{"compound": "amorphous InGaZnO4", "system": "Zn atom (bonded to 4 O; 2.29 Å from the defect) at interstitial H (charge -1; as H on metal; nearest metals Ga at 1.5 Å, Zn at 2.3 Å, Ga at 2.5 Å, Ga at 2.9 Å and Zn at 3.0 Å)", "method": "r²SCAN", "remark": "not checked against measurements; a learned potential made the glass; the structure isn't a minimum in HSE06; usually not the lowest form at this charge; without the cell's charged background, about 0.2 eV higher per unit of positive charge; with the core hole its sign may differ", "initial-state zinc 1s core-electron binding energy minus its mean value in the film without defects [eV]": -0.37, "initial-state Zn 1s core-level binding energy shift relative to the same atom in the defect-free structure [eV]": 0.12}